First-principles data

tetragonal Pt2AuCu5 (space group I4/mmm, #139) by HSE12 → calculated band gap 0.00 eV